Simulation summary

According to r2SCAN+rVV10, orthorhombic Tl2TiO3 (#62) has a mean refractive index change per unit pressure of 43.64 10⁻³ per GPa, a max. stress optical coefficient (SOC) of 25.97 per TPa, a maximum acousto-optic figure of merit M2 for longitudinal waves of 112.47 10⁻¹⁵ s³/kg and a highest value of the Brillouin figure n⁷p²/(ρv) of 1866 10⁻⁹ m² s/kg.
According to DFT (r2SCAN), tetragonal BaHCl (#129) has a mean refractive index change per unit pressure of 14.37 10⁻³ per GPa, a max. stress optical coefficient (SOC) of 5.56 per TPa, a maximum acousto-optic figure of merit M2 for longitudinal waves of 7.40 10⁻¹⁵ s³/kg and a highest value of the Brillouin figure n⁷p²/(ρv) of 157.6 10⁻⁹ m² s/kg.
According to DFT (r2SCAN), monoclinic RbScSn2O6 (#12) has a mean refractive index change per unit pressure of 3.70 10⁻³ per GPa, a max. stress optical coefficient (SOC) of 12.8 per TPa, a maximum acousto-optic figure of merit M2 for longitudinal waves of 2.07 10⁻¹⁵ s³/kg and a highest value of the Brillouin figure n⁷p²/(ρv) of 60.2 10⁻⁹ m² s/kg.
At the DFT (r2SCAN) level, tetragonal LaBi2O4Cl (#123) shows a mean refractive index change per unit pressure of 10.97 10⁻³ per GPa, a max. stress optical coefficient (SOC) of 20.57 per TPa and a maximum acousto-optic figure of merit M2 for longitudinal waves of 20.1 10⁻¹⁵ s³/kg.
According to DFT (r2SCAN), CsAuTe (Pmma) has a mean refractive index change per unit pressure of 134.76 10⁻³ per GPa, a max. stress optical coefficient (SOC) of 422.23 per TPa, a maximum acousto-optic figure of merit M2 for longitudinal waves of 1861.77 10⁻¹⁵ s³/kg and a highest value of the Brillouin figure n⁷p²/(ρv) of 6026 10⁻⁹ m² s/kg.
At the r2SCAN+rVV10 level, rhombohedral TlLuSe2 (#166) shows a mean refractive index change per unit pressure of 25.17 10⁻³ per GPa, a max. stress optical coefficient (SOC) of 34.9 per TPa and a maximum acousto-optic figure of merit M2 for longitudinal waves of 61.97 10⁻¹⁵ s³/kg.
At the r2SCAN+rVV10 level, orthorhombic Rb2S2 (#71) shows a mean refractive index change per unit pressure of 24.60 10⁻³ per GPa, a max. stress optical coefficient (SOC) of 26.4 per TPa, a maximum acousto-optic figure of merit M2 for longitudinal waves of 21.86 10⁻¹⁵ s³/kg and a highest value of the Brillouin figure n⁷p²/(ρv) of 333.9 10⁻⁹ m² s/kg.
At the r2SCAN+rVV10 level, rhombohedral CsAuF6 (#148) shows a mean refractive index change per unit pressure of 32.07 10⁻³ per GPa, a maximum acousto-optic figure of merit M2 for longitudinal waves of 41.75 10⁻¹⁵ s³/kg and a highest value of the Brillouin figure n⁷p²/(ρv) of 251 10⁻⁹ m² s/kg.
According to r2SCAN+rVV10, rhombohedral Cs2Pb2O3 (#166) has a mean refractive index change per unit pressure of 28.44 10⁻³ per GPa, a max. stress optical coefficient (SOC) of 15.9 per TPa, a maximum acousto-optic figure of merit M2 for longitudinal waves of 38.08 10⁻¹⁵ s³/kg and a highest value of the Brillouin figure n⁷p²/(ρv) of 508.5 10⁻⁹ m² s/kg.
According to r2SCAN+rVV10, orthorhombic CsAsH2 (#38) has a mean refractive index change per unit pressure of 64.16 10⁻³ per GPa, a max. stress optical coefficient (SOC) of 33.4 per TPa, a maximum acousto-optic figure of merit M2 for longitudinal waves of 144.59 10⁻¹⁵ s³/kg and a highest value of the Brillouin figure n⁷p²/(ρv) of 1373 10⁻⁹ m² s/kg.
According to r2SCAN+rVV10, AcI3 (P63/m) has a mean refractive index change per unit pressure of 38.14 10⁻³ per GPa, a max. stress optical coefficient (SOC) of 8.75 per TPa, a maximum acousto-optic figure of merit M2 for longitudinal waves of 49.7 10⁻¹⁵ s³/kg and a highest value of the Brillouin figure n⁷p²/(ρv) of 508.1 10⁻⁹ m² s/kg.
At the r2SCAN+rVV10 level, orthorhombic V2O5 (#53) shows a mean refractive index change per unit pressure of 37.34 10⁻³ per GPa, a max. stress optical coefficient (SOC) of 26.13 per TPa, a maximum acousto-optic figure of merit M2 for longitudinal waves of 130.6 10⁻¹⁵ s³/kg and a highest value of the Brillouin figure n⁷p²/(ρv) of 2447 10⁻⁹ m² s/kg.
At the r2SCAN+rVV10 level, rhombohedral NaNbO3 (#161) shows a mean refractive index change per unit pressure of 6.12 10⁻³ per GPa, a max. stress optical coefficient (SOC) of 48 per TPa, a maximum acousto-optic figure of merit M2 for longitudinal waves of 10.88 10⁻¹⁵ s³/kg and a highest value of the Brillouin figure n⁷p²/(ρv) of 886.4 10⁻⁹ m² s/kg.
According to r2SCAN+rVV10, Ba2AsCl (P63/mmc) has a mean refractive index change per unit pressure of 34.77 10⁻³ per GPa, a max. stress optical coefficient (SOC) of 22.11 per TPa, a maximum acousto-optic figure of merit M2 for longitudinal waves of 33.45 10⁻¹⁵ s³/kg and a highest value of the Brillouin figure n⁷p²/(ρv) of 1373 10⁻⁹ m² s/kg.
According to DFT (r2SCAN), CsInSiS4 (I222) has a mean refractive index change per unit pressure of 69.75 10⁻³ per GPa, a maximum acousto-optic figure of merit M2 for longitudinal waves of 105.07 10⁻¹⁵ s³/kg and a highest value of the Brillouin figure n⁷p²/(ρv) of 980.8 10⁻⁹ m² s/kg.
At the r2SCAN+rVV10 level, Na2ZnSnS4 (I-4) shows a mean refractive index change per unit pressure of 25.36 10⁻³ per GPa, a maximum acousto-optic figure of merit M2 for longitudinal waves of 27.41 10⁻¹⁵ s³/kg and a highest value of the Brillouin figure n⁷p²/(ρv) of 500.1 10⁻⁹ m² s/kg.